First-principles data

- O vacancy with added H and F near the interface of amorphous Al2O3 on β-Ga2O3(-201), 1.1 angstroms inside the Al₂O₃ (amorphous) from interface 1: HISS (remark: one site in one model; shallow levels aren't counted; its depth differs with its charge) stable charge across the gap of β-Ga2O3 2 e